{"formula": "reaction Ru(C6H6)(chd)* → Ru(chd)* + C6H6* on Ru(0001) precovered with 10.1 H per nm²", "case": "1.59 nm² cell, chd: 1,3-cyclohexadiene", "xc": "harmonic transition-state theory on optB88-vdW//rev-vdW-DF2", "remark": "the same calculation in rev-vdW-DF2 missed its lab check on clean surfaces' barriers; the search may have missed a lower arrangement of the layer; the path may rise further; only an estimate, as no saddle converged; may be too fast, as any rise to the separated fragments isn't counted", "log10 of the forward rate constant in s⁻¹ at 200 °C": 4.8, "log10 of the forward rate constant in s⁻¹ at 300 °C": 6.0, "log10 of the forward rate constant in s⁻¹ at 400 °C": 6.9}
{"formula": "formation of tmm* and H* from CH₃C(CH₂)CH₂* on the (111) surface of molybdenum", "case": "tmm: trimethylenemethane", "xc": "harmonic transition-state theory on rev-vdW-DF2", "remark": "this method missed its lab check on barriers", "log10 of the forward rate constant in s⁻¹ at 200 °C": 10.1, "log10 of the forward rate constant in s⁻¹ at 300 °C": 10.5, "log10 of the forward rate constant in s⁻¹ at 400 °C": 10.8, "base-10 logarithm of the per-site reverse rate constant in s⁻¹ at 300 °C and unit coverages": 5.8}